monoclinic LiMg2InS4 [No. 10] by r2SCAN meta-GGA → E_f -1.34 eV/atom
orthorhombic BeNbTe [No. 63] by r2SCAN+rVV10 → E_f -0.40 eV/atom
tetragonal LaIrSi3 [No. 107] by r2SCAN meta-GGA → E_f -0.89 eV/atom
orthorhombic Na2GeICl3 [No. 44] by r2SCAN+rVV10 → E_f -1.44 eV/atom
trigonal CsK4Ba [No. 164] by revTPSS → E_f 0.06 eV/atom
orthorhombic Cs2SeO4 [No. 62] by HSE06 hybrid DFT → E_f -1.44 eV/atom; vs experiment: formation enthalpy = -1138.7 kJ/mol (single crystal, 298.15 K, solution calorimetry)
rhombohedral ordered Sn0.25Ge0.75Se [No. 160] by r2SCAN+rVV10 → E_f -0.24 eV/atom
tetragonal Ti5Si3 [No. 140] by r2SCAN meta-GGA → E_f -0.76 eV/atom; vs experiment: Ti5Si3 (hexagonal, P63/mcm): formation enthalpy = -579 kJ/mol
monoclinic BaLaScZrO6 [No. 12] by r2SCAN meta-GGA → E_f -3.68 eV/atom
orthorhombic SrIn4O6 [No. 63] by r2SCAN meta-GGA → E_f -1.73 eV/atom
orthorhombic La2HAsO2 [No. 63] by r2SCAN+D4 → E_f -2.50 eV/atom
Os2B [P63/mmc] by r2SCAN meta-GGA → E_f -0.12 eV/atom